Calculations on W$_3$S$_2$Se$_2$Te$_2$ [P3m1] ((0001) in-plane biaxial strain of -2%) with r2SCAN+D3(BJ) yield an ε$_⊥$ (normal to the (0001) plane) of 0.701 %.